Calculated properties

r2SCAN+rVV10 run on glassy Hf₂₇.₉La₇.₄O₆₀.₁N₄.₅ (remark: a learned potential made the glass) finished: optical relative permittivity ε_opt = 4.46, static relative permittivity = 21.7
r2SCAN+rVV10 run on glassy Zn₂₉.₉Ga₁₆.₁O₅₄ (remark: a learned potential made the glass) finished: optical relative permittivity ε_opt = 3.92, static relative permittivity = 12.2
r2SCAN+rVV10 run on glassy Zr₁₂.₃Ti₉.₂Hf₇.₅Y₅.₁O₆₅.₈ (remark: a learned potential made the glass) finished: optical relative permittivity ε_opt = 4.68, static relative permittivity = 22.9
r2SCAN+rVV10 run on glassy Si₃₄.₁Zr₂.₂O₄₅.₉N₁₇.₈ (remark: a learned potential made the glass) finished: optical relative permittivity ε_opt = 2.78, static relative permittivity = 5.52